Task: estimate the r2SCAN result for Fe on the Al site (next to 9 Al and 3 Mo) in rhombohedral Al5 Mo1 [R-3c] (dopant: Fe, 10%).
Answer: density of states within about 0.4 eV of the Fermi level 0.373 states/eV per atom, spin polarisation near the Fermi level -12.28 %, net spin moment of the cell 3.535 μB and largest spin moment on one atom 2.810 μB

Task: estimate the r²SCAN-L result for a neutral Pt vacancy (4-fold site) in Ca2Pt3AlGe4 [P-4m2] (30-atom cell).
Answer: density of states within about 0.4 eV of the Fermi level 0.400 states/eV per atom

Task: estimate the r²SCAN+SOC result for tetragonal As1 Cu1 Zr4 [P4/mcc].
Answer: density of states within about 0.4 eV of the Fermi level 0.837 states/eV per atom

Q: What does HSE06 give for Cu on the Co site (site 2 of 2) in rhombohedral Co4 Fe3 [R-3m] (substituted fraction x = 1/16)?
A: The density of states within about 0.4 eV of the Fermi level is 0.255 states/eV per atom, the spin polarisation near the Fermi level is -19.98 %, the net spin moment of the cell is 65.03 μB and the largest spin moment on one atom is 3.312 μB.